Within SevenNet-l3i5 (machine-learned potential), TaAu (P4/mmm) is found to have an energy of formation of -0.01 eV/atom.
LaLuScMg3 (I4/mmm) was studied in HSE, where its energy of formation equals -0.08 eV/atom.
Ca₂RhNiGe₂ (P4̄m2) was studied in GGA-PBEsol, where its energy of formation equals -0.64 eV/atom.
Within vdW-DF3-opt1, TaPt2S2Se4 (P3m1) is found to have an energy of formation of -0.57 eV/atom.
Within r²SCAN, YAgF₄ (P4/mmm) is found to have an energy of formation of -3.37 eV/atom.
Within GGA-PBEsol, SrCr2Sb2 (P-3m1) is found to have an energy of formation of -0.02 eV/atom.
In₂Ge₂Te₇ (Fd3̄m) was studied in r²SCAN, where its energy of formation equals 0.15 eV/atom.
BaAu₃Si (I4mm) was studied in r²SCAN, where its energy of formation equals -0.59 eV/atom.
Cd₆S₂TeSe₃ (Cm) was studied in PET-MAD-S 1.6 (machine-learned potential), where its energy of formation equals -0.73 eV/atom.
Within DFT-LDA, Hf₂SnS₂Se₄ (P3m1) (remark: doubtful: it includes the strain energy of another functional's geometry) is found to have an energy of formation of -1.08 eV/atom.
Within r²SCAN, ZnGa₆SnN₈ (P4̄2m) is found to have an energy of formation of -0.46 eV/atom.
Within MS0, In₂Ga₄AsP₃BiSb (C2) is found to have an energy of formation of -0.17 eV/atom.
CsAuZnTe₂ (Cmme) was studied in r²SCAN, where its energy of formation equals -0.71 eV/atom.
Within r²SCAN, Fe2Rh (Fd-3m) (remark: doubtful) is found to have an energy of formation of 0.02 eV/atom.
Ba3BSbO3 (P63/mmc) was studied in r²SCAN, where its energy of formation equals -2.54 eV/atom.
Within PET-OMAD-S (machine-learned potential), Ag₃Cu₂ (C2/m) is found to have an energy of formation of 0.09 eV/atom.
HfIrSn (F-43m) was studied in PET-OMat-S (machine-learned potential), where its energy of formation equals -0.68 eV/atom.
ordered TaGe₀.₂₅Si₁.₇₅ (P4mm) was studied in MS-PBEl, where its energy of formation equals -0.32 eV/atom.
Zn₂HfO₄ (Cmmm) was studied in GGA-PBEsol, where its energy of formation equals -2.26 eV/atom.
Within MACE-MPA-0 (machine-learned potential), B₂CSe (I4̄2d) is found to have an energy of formation of 0.10 eV/atom.
CaYPd₄In₂ (P6̄m2) was studied in SCAN (remark: doubtful: it includes the strain energy of another functional's geometry), where its energy of formation equals -0.83 eV/atom.
Within rVV10, K₃Ga₃SeS₂Te₃ (P1) is found to have an energy of formation of -0.81 eV/atom.
MgHg₂Se₂Te (Imm2) was studied in GGA-PBEsol, where its energy of formation equals -0.45 eV/atom.
ScHf₃O₂S₂ (P3m1) was studied in GGA-PBEsol, where its energy of formation equals -1.96 eV/atom.
Ba₃SrCu₂O₄Se₂ (I4mm) was studied in HSE, where its energy of formation equals -1.83 eV/atom.
In₅NAs₄ (Imm2) was studied in r²SCAN+rVV10, where its energy of formation equals -0.23 eV/atom.
Ti₂InSi (P4/mmm) was studied in GGA-PBEsol, where its energy of formation equals -0.44 eV/atom.
LuAuSi (P6₃/mmc) was studied in HSE (remark: doubtful: it includes the strain energy of another functional's geometry), where its energy of formation equals -0.80 eV/atom.
Within r²SCAN+D3(BJ), Ba₂SrCaTe₄ (Cmmm) is found to have an energy of formation of -2.01 eV/atom.
Cs₄H₄TeSSe₂ (Cm) was studied in HSE (remark: doubtful: it relaxed to a cell whose proportions differ from the given one's by over 8%), where its energy of formation equals -0.77 eV/atom.
ZrTa2 (Fd-3m) was studied in rMS-RPBEl, where its energy of formation equals 0.06 eV/atom.
Zn4SnSiO8 (F-43m) was studied in GGA-PBEsol, where its energy of formation equals -1.71 eV/atom.